## aminated (001) surface of monoclinic HfO₂ with 3.8 bridging NH₂ and 3.8 bridging OH groups per nm², F atom (bonded to B) of intact adsorbed BF3, coverage 0.95 per nm²
PBEsol ΔSCF on r2SCAN+rVV10 geometries results
remark: not checked against measurements; the surface is metastable, as it has a lower form
F 1s XPS chemical shift referenced to the F atom bonded to B in the free BF₃ molecule: -4.33 eV

## pyridine adsorbed on amorphous Ta2O5 with 4.7 OH per nm², coverage 0.79 per nm², intact
HSE06-D3//r2SCAN+rVV10 results
remark: not checked against measurements; distant slab atoms move, so it may depend on the cell's size; one small patch, and a learned potential made the glass; the surface is metastable, as it has a lower form
adsorption energy E_ads (negative = exothermic): -1.57 eV

## amorphous SiO2 with 4.1 OH per nm², C atom (in C6H14NSi; bonded to 2 H and 2 C; one of 2 alike) of the adsorbed product of the step O-H* + SiMe3(NC4H8) → O-SiMe2(NC4H8)* + CH4, coverage 0.69 per nm²
r2SCAN ΔSCF on r2SCAN+rVV10 geometries results
remark: not checked against measurements; one small patch, and a learned potential made the glass; the surface is metastable, as it has a lower form; the product may have lower forms
core-level C 1s binding-energy shift (relative to C bonded to 2 H and 2 C in gaseous SiMe3(NC4H8)): -0.09 eV

## K_Ba–V_O co-doped perovskite BaTiO₃ (2 K_Ba and 1 V_O in 8 formula units), lowest arrangement found, stress-free, space group Cm
r2SCAN+rVV10 results
remark: not checked against measurements
mean Ba–X distance (X = bonded atom): 2.811 angstrom
shortest nearest-neighbour bond length at Ba sites: 2.692 angstrom
effective CN of Ba atoms: 11.2
largest deviation of Ba from its ideal lattice site: 0.15 angstrom
mean K–X distance (X = bonded atom): 2.829 angstrom
shortest nearest-neighbour bond length at K sites: 2.755 angstrom

## SnO₂ in non-crystalline form, one N2 molecule
transition-state theory on rev-vdW-DF2 on r2SCAN+rVV10 geometries results
remark: not checked against measurements; a learned potential made the glass; for the intact gas, which may also react with the glass; uncertain by an order of magnitude or more; a real film may be far more permeable; in some cells a lower path may be missing, or what the saddle joins is unconfirmed, or the top is approximate, as no saddle converged
log₁₀[P/(mol m⁻¹ s⁻¹ Pa⁻¹)] for the dilute gas at 25 °C, 5-cell median: -99.8
log₁₀[P/(mol m⁻¹ s⁻¹ Pa⁻¹)] for the dilute gas at 200 °C, 5-cell median: -68.8
log₁₀[P/(mol m⁻¹ s⁻¹ Pa⁻¹)] for the dilute gas at 400 °C, 5-cell median: -53.0

## gaseous nPrNH2, name: propylamine
binary-encounter-Bethe (BEB) theory on G0W0 levels//ωB97X-D3(BJ) results
remark: not checked against measurements
total electron ionization cross section at 70 eV: 11.6 Å²
total electron ionization cross section at 100 eV: 11.4 Å²
total electron ionization cross section at 200 eV: 9.00 Å²
total electron ionization cross section at 500 eV: 5.27 Å²
total electron ionization cross section at 1000 eV: 3.19 Å²

## Ru (space group P6₃/mmc, hexagonal), Mo-F complex (substitutional Mo and off-center substitutional F on two Ru sites), 96-site supercell
r2SCAN meta-GGA results
distance between the molybdenum and fluorine atoms in the most energetically favorable arrangement found: 2.08 angstrom

## gaseous SnH3(OiPr), name: trihydrido(isopropoxo)tin
binary-encounter-Bethe (BEB) theory on G0W0 levels//ωB97X-D3(BJ) results
remark: not checked against measurements
E(σ_max) for electron-impact ionization: 71 eV

## boron-doped amorphous silica (4 B per 15 Si, Si₃₀B₈O₇₂ supercell), reaction B-O + H2 → B-H + H-O of one molecule with one B-O bond, at one 1.36 Å bond picked as typical, with the attacked B bonded to 3 O, and the leaving O to 1 B and 1 Si at an angle of 149° to the bond, at the transition state
r2SCAN+rVV10 results
remark: the glass is a bond-switching model
Bader effective charge of the B being attacked: 2.36 e
net Bader charge on the departing O: -1.52 e
Bader charge q of the attacking H from the incoming molecule: -0.53 e
net Bader charge on the transferring H: 0.50 e

## amorphous gallium zinc oxide with an atomic Ga:Zn ratio of 5:1, O atom (bonded to 2 Ga and 1 Zn; 2.86 Å from the defect) at an O vacancy with two H 2.7 and 4.2 Å away (charge +2; as one H on metal and a hydroxyl; the missing O was bonded to 3 Ga; the metals nearest to the vacant site are Ga at 2.0 Å, Ga at 2.1 Å, Ga at 2.4 Å, Ga at 2.8 Å and Ga at 3.4 Å)
HSE06 on r2SCAN geometries results
remark: such values missed their lab check; a learned potential made the glass
C_Q(¹⁷O): 6.25 MHz

## 4H-SiC (space group P63mc), S on C's site, 4H polytype, hexagonal (h) C site, neutral
PBEsol (partly with r2SCAN force constants) + T-matrix results
remark: not checked against measurements; from a small supercell, whose images affect the defect strongly
lowest resonance frequency in phonon scattering from the phase shifts, including broad resonances: 6.1 THz

## GaN(0001), with three F for every four top Ga atoms, after replacing 5.7 N per nm² by 3 F each, 1.05 nm² cell
r2SCAN+rVV10 results
remark: a rebuilt layer, which a real surface needn't reach; the polar slab has an unscreened field
vacuum level offset between the modified and unmodified surfaces (modified minus unmodified), referenced to the bulk-like region of the slab: 0.72 eV

## S in place of one Sc atom 4.8 Å below the Sc-terminated ScSi(010) surface, axes c < a < b, S relaxes off the site
BEEF-vdW on rescaled rev-vdW-DF2 geometries results
remark: the same calculation in rev-vdW-DF2 missed its lab check on pure metals
energy to replace one scandium atom with sulfur, using gaseous H₂S minus H₂ as the source and solid scandium as the sink: 2.41 eV

## H₂O* → OH* + H* step on the (211) facet of Ir precovered with 1.6 hfac per nm², 1.82 nm² cell, hfac: hexafluoroacetylacetonate
harmonic transition-state theory on rev-vdW-DF2 results
remark: this method missed its lab check on clean surfaces' barriers
lg(k_fwd/s⁻¹) at 200 °C: 4.7
lg(k_fwd/s⁻¹) at 300 °C: 6.2
lg(k_fwd/s⁻¹) at 400 °C: 7.4
log10 of the site-normalized backward rate constant in s⁻¹ at unit coverages, 300 °C: 2.7

## amorphous indium zinc oxide with an atomic In:Zn ratio of 2:1, In atom (bonded to 5 O; to 6 O without the defect; 2.44 Å from the defect) at an O vacancy holding two H (charge 0; as two H on metals; the missing O was bonded to 3 In and 1 Zn; nearest metals In at 2.0 Å, In at 2.1 Å, In at 2.4 Å, Zn at 2.7 Å and In at 3.3 Å)
LAK on r2SCAN geometries results
remark: such values missed their lab check, which had only other elements; a learned potential made the glass
C_Q(¹¹⁵In): 248 MHz

## amorphous indium gallium oxide with an atomic In:Ga ratio of 1:2, O atom (bonded to 2 In and 1 Ga; 3.75 Å from the defect) at an O vacancy (charge +2; the missing O was bonded to 1 In and 2 Ga; nearest metals Ga at 2.4 Å, In at 2.5 Å, Ga at 2.5 Å, In at 3.1 Å and Ga at 3.6 Å)
r2SCAN meta-GGA results
remark: such values missed their lab check; a learned potential made the glass; includes a lasting rearrangement of the glass
C_Q(¹⁷O): 5.39 MHz
quadrupole asymmetry parameter η: 0.79